[transition-state theory on r²SCAN+rVV10] dimer-reconstructed Si(100)-(2×1) surface with each dimer atom capped by one H, etch step H2O2(g) → H2O (near the surface, with no covalent bond to it) + O (on the site's own Si and its neighbour Ge), with the surface's Si-Ge (the named bond) parted (the first reaction of H2O2 near the Si-Ge dimer bond of (*Ge)2(*GeH)SiH; Ge in place of three of the site's Si neighbours), 1.18 nm² surface cell (remark: this method missed its lab check on barriers; another bond may react more easily): log10 of the reaction rate per free site (s⁻¹) from the gas at 1 Torr and 25 °C = -5.3, log10 of the reaction rate per free site (s⁻¹) from the gas at 1 Torr and 250 °C = -2.0, log10 of the reaction rate per free site (s⁻¹) from the gas at 1 Torr and 600 °C = 0.0, log10 of the rate coefficient in s⁻¹ for crossing the activation barrier from the adsorbed state, 25 °C = 0.9, log10 of the rate coefficient in s⁻¹ for crossing the activation barrier from the adsorbed state, 250 °C = 5.6
[transition-state theory on rev-vdW-DF2//r²SCAN+rVV10] α-cristobalite SiO2(101) with 4.9 single silanols per nm², etch step (*NH)2(*O)SiF + H2O(g) → (*NH)2SiF(OH) + *OH (H2O breaking the Si-O back bond; NH in place of two of the site's O neighbours), 1.63 nm² cell (remark: r2SCAN+rVV10 missed its lab check on barriers): log10 of the reaction rate per free site in s⁻¹ from the gas phase at 1 Torr and 25 °C = -17.9, log10 of the reaction rate per free site in s⁻¹ from the gas phase at 1 Torr and 250 °C = -9.5, log10 of the reaction rate per free site in s⁻¹ from the gas phase at 1 Torr and 600 °C = -4.9, log₁₀[k(25 °C)/s⁻¹] for reaction from the adsorbed complex = -17.5, log₁₀[k(250 °C)/s⁻¹] for reaction from the adsorbed complex = -4.9, log₁₀[k(600 °C)/s⁻¹] for reaction from the adsorbed complex = 1.8